Formula & Space group & Theory & Lowest zone-center optical phonon frequency (negative if imaginary) [1/cm] \\
\hline
Fe2CoAu & Pmmm & DFT (PBE) & 110.2 \\